Computed values

With r2SCAN+rVV10, we obtain for the 180° polarization domain wall on (10-10) in wurtzite-structure AlP (zigzag inversion domain boundary of IDB* type, (0001) biaxial strain of +3%) a d_mean(Al) inside a domain of 2.406 Å, an average bond length of Al at the domain wall of 2.402 Å and a mean bond length l_av of Al at the top of the barrier to domain-wall motion of 2.388 Å.

With r2SCAN+rVV10, we obtain for the 180° polarization domain wall on (11-20) in wurtzite-structure Al0.417In0.583N (armchair IDB, one random alloy configuration, 240 sites) a d_mean(Al) inside a domain of 1.921 Å, a d_mean(In) inside a domain of 2.143 Å, an average bond length of Al at the domain wall of 1.914 Å and an average bond length of In at the domain wall of 2.139 Å.

With r2SCAN+rVV10, we obtain for the 180° polarization domain wall on (10-10) in wurtzite-structure Al0.926Mg0.037Ti0.037N (zigzag inversion domain boundary (IDB*), single random configuration of 216 sites) a d_mean(Al) inside a domain of 1.892 Å, a d_mean(Mg) inside a domain of 2.031 Å, a d_mean(Ti) inside a domain of 1.920 Å, an average bond length of Al at the domain wall of 1.886 Å, an average bond length of Mg at the domain wall of 2.036 Å and an average bond length of Ti at the domain wall of 1.916 Å.

With r2SCAN+rVV10, we obtain for rutile TiO2 with 2 Al_Ti and 1 V_O per 16-f.u. cell (lowest arrangement found, (110) film at -1% biaxial strain, space group Fmm2) (remark: not checked against measurements; the rutile cell can't hold a distortion that may lower it; for one orientation of the dopants) an average bond length d_av of Al of 1.889 Å, a smallest nearest-neighbor distance around Al of 1.856 Å, an ECN of Al of 6, a maximum atomic displacement of Al relative to its ideal position of 0.07 Å, an average bond length d_av of Ti of 1.925 Å and a smallest nearest-neighbor distance around Ti of 1.745 Å.